Calculated properties

According to PBE, ordered AlAs<sub>0.8</sub>Sb<sub>0.2</sub> in No. 160 (cell parameters taken from Ga<sub>5</sub>As<sub>4</sub>Sb) has a calculated direct band gap of 0.609 eV.

According to PBE, KAu<sub>3</sub>S<sub>2</sub> in No. 12 (+2.25% strain along [001], no Poisson relaxation) (remark: doubtful: it relaxed to a cell whose proportions differ from the given one's by over 8%) has a calculated direct band gap of 1.335 eV.

According to r2SCANh, Ta3VO10 in Pm (-1.5% biaxial strain in the (100) plane) has a calculated direct band gap of 2.950 eV.

At the HSE06@PBE level, 3C-carborundum in No. 216 ((111)-plane biaxial strain: +1%, cell clamped out of plane) shows a calculated direct band gap of 5.674 eV. As measured, unstrained SiC (3C, F-43m) has a smallest direct gap of 6.0 eV (298 K).

At the GFN1-xTB (tight binding) level, WMo<sub>2</sub>S<sub>6</sub> in No. 156 (remark: doubtful: it relaxed to a cell whose proportions differ from the given one's by over 8%) shows a calculated direct band gap of 1.065 eV.

According to GFN1-xTB (tight binding), zirconium disulphide in No. 29 has a calculated direct band gap of 0.664 eV.

At the HSEsol level, ScInO<sub>3</sub> in No. 194 shows a calculated direct band gap of 3.599 eV.

According to PBE+D3(BJ), CdAl<sub>2</sub>GeO<sub>6</sub> in No. 146 (+2.25% shear, axes [1-100] and [11-20]) has a calculated direct band gap of 2.574 eV.